formula, system, method, remark, ¹⁷O quadrupole coupling C_Q (eQV_zz/h) [MHz]
a-InGaZnO₄ (cooling rate 270 K/ps), "O atom (bonded to 1 In, 1 Ga and 2 Zn; 3.36 Å from the defect) (the lower in coupling of 2 such) at an O vacancy (charge 0; the missing O was bonded to 2 In and 1 Zn; nearest metals Zn at 1.7 Å, In at 1.9 Å, In at 2.4 Å, Zn at 2.9 Å and Zn at 3.1 Å)", LAK on r2SCAN geometries, such values missed their lab check; a learned potential made the glass, -3.09